Calculated properties

[r²SCAN] GaAlSe2, sheet (remark: doubtful): electron affinity (EA) = 3.3 eV
[HISS] Ni5 Ru1 in Pmmn, (010) surface plane, 11.2 Å film (remark: doubtful: it includes the strain energy of another functional's geometry): surface energy σ = 1.6 J/m²
[HSE06] Cr1 Cu2 S4, Au at the Cu position in a sheet, 1 in 8: ionization potential (IP) = 5.8 eV
[r2SCAN+SOC] Pt3S2Se2Te2 in P3m1, N substituting for S (site 2 of 2), 1 in 8: average DOS within approximately ±0.4 eV of the Fermi level = 0.248 states/eV per atom
[AM05] Pd7GaAs2Te2 in I4/mmm: average DOS within approximately ±0.4 eV of the Fermi level = 0.338 states/eV per atom
[PBEsol] Hg1 Te5 Zn4 in R3m, (11-20) surface plane, 6.5 Å film: surface energy σ = 0.3 J/m²
[HSE06] As1 Ga7 In1 P7 in Cm, neutral Ga on the P site (site 1 of 4), 32-atom cell: computed largest gap near EF = 1.265 eV, computed HOMO-LUMO gap = 0.000 eV
[HSE06] Pd1 Ru3 Si3 Zr2 in Amm2, neutral Ru monovacancy (site 2 of 2), 36-atom cell, from the pure elements (remark: doubtful: it includes the strain energy of another functional's geometry): defect formation enthalpy ΔHf = 1.8 eV
[r²SCAN] Co8 Sc3 Zr1 in R3m, Hf at the Sc position (next to 12 Co, 1 Sc and 3 Zr), 1 in 9: average DOS within approximately ±0.4 eV of the Fermi level = 1.237 states/eV per atom
[MACE-MPA-0 (machine-learned potential)] Hf4 N5 Sc1 in C2/m, O at the N position (site 1 of 3), 1 in 15: ΔE_sub = -1.0 eV
[HSE06] ScBN2 in P3m1: average volume per atom = 10 Å3/atom
[HSE06] As1 Ga3 P2 in C2/m, (100) surface plane, 11.8 Å film: computed band-gap energy = 1.2 eV